DFT results

H-transfer step from adsorbed CH₃C(CH)CH₃ to the Ru(101̄1) surface, CH₃C(CH)CH₃* → CH₃C(C)CH₃* + H*; rev-vdW-DF2; C-H bond length in the transition state (breaking bond): 1.56 angstrom; imaginary frequency of the transition state (magnitude, rigid slab): 778 cm⁻¹; net adsorbate charge at the transition state from Bader analysis: -0.43 e; ZPVE correction to the forward barrier height: -0.08 eV
the reaction CCCCHO* → CCCCO* + H* on Mo(110); rev-vdW-DF2; C-H bond length in the transition state (breaking bond): 1.48 angstrom; imaginary frequency of the transition state (magnitude, rigid slab): 825 cm⁻¹; net adsorbate charge at the transition state from Bader analysis: -2.30 e; ZPVE correction to the forward barrier height: -0.18 eV